crystal  space group  functional  result
Cr3Se2S2  C2/m  r²SCAN + spin-orbit coupling  orbital moments (spins along [−0.24 0 1], Se) 0.006 μB; orbital moments (spins along b, Se) 0.007 μB
V2MnCo9  P4/mmm  r²SCAN + spin-orbit coupling  orbital moments (spins along c, V) -0.020 μB; orbital moments (spins along c, Mn) 0.015 μB; orbital moments (spins along a, Mn) 0.017 μB
FePd4PtP  P4/mmm  r²SCAN + spin-orbit coupling  orbital moments (spins along c, Fe) 0.067 μB; orbital moments (spins along c, Pt) 0.079 μB; orbital moments (spins along a, Fe) 0.065 μB; orbital moments (spins along a, Pt) 0.071 μB
CrNi5Rh6  Cmmm  r²SCAN + spin-orbit coupling  orbital moments (spins along c, Cr) 0.003 μB; orbital moments (spins along b, Cr) 0.012 μB
Ti2IrAl3  P63/mmc  r²SCAN + spin-orbit coupling  orbital moments (spins along c, Ti) -0.022 μB; orbital moments (spins along c, Ir) -0.011 μB; orbital moments (spins along a, Ir) 0.014 μB
La2CoSb4  P-4m2  r²SCAN + spin-orbit coupling  orbital moments (spins along b, La) -0.005 μB; orbital moments (spins along b, Co) 0.100 μB
Mn2PdCuN  P4/mmm  r²SCAN + spin-orbit coupling  orbital moments (spins along c, Mn) 0.004 μB; orbital moments (spins along c, N) -0.002 μB; orbital moments (spins along a, Mn) 0.009 μB; orbital moments (spins along a, N) -0.002 μB
Fe2Co5Ni  I4/mmm  r²SCAN + spin-orbit coupling  orbital moments (spins along c, Fe) 0.051 μB; orbital moments (spins along a, Fe) 0.054 μB
YMg4Co  Pmma  r²SCAN + spin-orbit coupling  orbital moments (spins along b, Y) -0.011 μB
Co3Ni2Pd2  C2/m  r²SCAN + spin-orbit coupling  orbital moments (spins along [0.05 0 1], Ni) 0.066 μB; orbital moments (spins along [0.05 0 1], Pd) 0.024 μB; orbital moments (spins along [1 0 0.08], Ni) 0.065 μB; orbital moments (spins along [1 0 0.08], Pd) 0.025 μB
SrNi2Rh3  P6/mmm  r²SCAN + spin-orbit coupling  orbital moments (spins along c, Ni) 0.027 μB; orbital moments (spins along a, Ni) 0.026 μB
Ti2Co3Si  P63/mmc  r²SCAN + spin-orbit coupling  orbital moments (spins along c, Co) 0.013 μB; orbital moments (spins along a, Ti) -0.005 μB; orbital moments (spins along a, Co) 0.013 μB
CrCo2Pd9  P4/mmm  r²SCAN + spin-orbit coupling  orbital moments (spins along c, Cr) 0.019 μB; orbital moments (spins along a, Cr) 0.011 μB; orbital moments (spins along a, Co) 0.086 μB
Fe3Ga2  R-3m  r²SCAN + spin-orbit coupling  orbital moments (spins along c, Fe) 0.053 μB; orbital moments (spins along a, Fe) 0.055 μB
PdPt2Ag  R-3m  r²SCAN + spin-orbit coupling  orbital moments (spins along c, Pd) 0.039 μB; orbital moments (spins along c, Pt) 0.029 μB; orbital moments (spins along a, Pd) 0.010 μB; orbital moments (spins along a, Pt) 0.047 μB
V2MoCo9  P4/mmm  r²SCAN + spin-orbit coupling  orbital moments (spins along c, Mo) 0.003 μB; orbital moments (spins along a, Mo) -0.001 μB
Mn2RhS6  C2/m  r²SCAN + spin-orbit coupling  orbital moments (spins along [0.56 0 1], Mn) 0.004 μB; orbital moments (spins along [0.56 0 1], Rh) 0.010 μB; orbital moments (spins along [−0.31 0 1], Mn) 0.001 μB; orbital moments (spins along [−0.31 0 1], Rh) 0.009 μB
Fe2RhPd  P4/mmm  r²SCAN + spin-orbit coupling  orbital moments (spins along c, Fe) 0.068 μB; orbital moments (spins along c, Rh) 0.068 μB; orbital moments (spins along c, Pd) 0.042 μB; orbital moments (spins along a, Fe) 0.065 μB; orbital moments (spins along a, Rh) 0.060 μB; orbital moments (spins along a, Pd) 0.034 μB
phi-Mn3Al10  -  r²SCAN + spin-orbit coupling  orbital moments (spins along c, Mn) 0.018 μB; orbital moments (spins along a, Mn) 0.018 μB
WCrRh6  P4/mmm  r²SCAN + spin-orbit coupling  orbital moments (spins along c, Cr) 0.014 μB; orbital moments (spins along a, Cr) 0.015 μB
Cu2MnSiTe4  I-42m  r²SCAN + spin-orbit coupling  orbital moments (spins along c, Mn) 0.032 μB; orbital moments (spins along a, Mn) 0.020 μB
CaMnNiP2  I-4m2  r²SCAN + spin-orbit coupling  orbital moments (spins along c, Mn) 0.004 μB; orbital moments (spins along c, P) -0.002 μB; orbital moments (spins along a, Mn) 0.016 μB; orbital moments (spins along a, P) -0.001 μB
FePt3Ga  C2/c  r²SCAN + spin-orbit coupling  orbital moments (spins along b, Fe) 0.060 μB; orbital moments (spins along b, Ga) -0.002 μB; orbital moments (spins along [1 0 0.80], Fe) 0.064 μB; orbital moments (spins along [1 0 0.80], Ga) -0.003 μB
Rh2CrIn  Fm-3m  r²SCAN + spin-orbit coupling  orbital moments (spins along [1 1 −1], Cr) 0.022 μB; orbital moments (spins along [1 −1 0], Cr) 0.026 μB